Computed values

Compound, Space group, Case, Method, Remark, Result
ordered Cs₂K₀.₅Li₀.₅FeF₆, R-3m, "Mn_Fe defect, 1 in every 4 substituted", r2SCAN+rVV10, -, net spin magnetic moment per cell 19 Bohr magnetons; max. atomic spin moment ms 4.142 Bohr magnetons
Hf2AlB6, P6/mmm, "(10-10) surface, 9.2 Å film", DFT-PBEsol, -, calculated band gap 0.00 eV
CoAuCu₄Sn₆(10-10) surface, P-3m1, 10.6 Å thin film, DFT-r2SCAN, doubtful, electronic density of states near the Fermi level (within about 0.2 eV) 0.510 states/eV per atom
ZnSe, R3m, "neutral Zn vacancy (site 2 of 4), 32-atom cell", DFT-PBEsol, doubtful, net spin magnetic moment per cell 0.138 Bohr magnetons; max. atomic spin moment ms 0.017 Bohr magnetons